1. Th3NpO4Se4 (I4mm): GGA-PBEsol (remark: doubtful) calculated energy band gap 0.00 eV
2. BaTlSb (P63mc), (10-10) surface, 12.6 Å film: HISS calculated minimum direct band gap 0.772 eV
3. Zn2Cd3HgS4Se2 (P1): sX-LDA (remark: doubtful: it includes the strain energy of another functional's geometry) formation energy referenced to the P1 phases of Cd3Hg3S4Se2 and Zn3Cd3S4Se2 -3.683 meV per atom
4. (11-20)-oriented Cs3GaF6 surface (R-3), 10.1-Å-thick slab: HSE (remark: doubtful: the cells may differ in a second way, such as a distortion that only some of them made, so their differences needn't come from the stated change) calculated minimum direct band gap 7.179 eV
5. Na2MnSnSe4 (P-4), neutral missing Na atom (v_{Na}) (site 1 of 2), relative to the pure elements, supercell of 32 atoms: GGA-PBEsol defect formation energy 2.03 eV
6. Ti3Fe2Ru4Si3 (Imm2): r²SCAN B_0 258 GPa
7. (010)-oriented Ge5Si surface (P21/m), hydrogen-terminated film, 4.0 Å thick: DFT-LDA ionization energy 5.04 eV
8. Ta5S8 (C2/m), nanosheet, 2-layer-thick film: r²SCAN+D3(BJ) avg. NN distance r_NN 2.450 Å, vertical distance between the top and bottom atoms 22.02 Å, average spacing between neighboring layers 12.47 Å
9. (11-20)-oriented BaPtZn surface (P-6m2), 4.4-Å-thick slab: HSE calculated energy band gap 0.00 eV
10. FeWO4Cl (P4/nmm): PBEsol+U (remark: not the ground state) maximum spin magnetic moment on a single atom 4.344 Bohr magnetons
11. (001)-oriented wolframite-type magnesium molybdate surface, 4.9-Å-thick slab: r²SCAN+rVV10 surface energy σ 0.95 J/m^2
12. LaV2Si2C (P4/mmm), neutral missing vanadium atom (Va_{V}), relative to the pure elements, supercell of 24 atoms: HSE (remark: doubtful: it includes the strain energy of another functional's geometry) defect formation energy 3.00 eV
13. Ge2SeTe (Pmc21), nanosheet, layer count 1: r²SCAN+rVV10 energy of cleavage 0.43 J/m^2
14. Y4Rh3Bi8 (P-4m2): HSE electronic DOS in a window of about ±0.4 eV centered on the Fermi energy 0.503 states/eV per atom
15. ZrPd14Au (P4/mmm), neutral missing Pd atom (v_{Pd}) (site 3 of 5), simulation box of 32 atoms: r²SCAN mean outward NN displacement Δr around the defect -0.032 Å, largest atomic shift in the host crystal 0.041 Å
16. Mg3V2O8 (Cmce), Ir substituting for V, 1 in 4: GGA-PBEsol (remark: doubtful) calculated largest gap near E_F 1.631 eV; vs measured: undoped Mg3V2O8 (Cmce): optical gap = 3.85 eV (fundamental absorption boundary, optical absorption)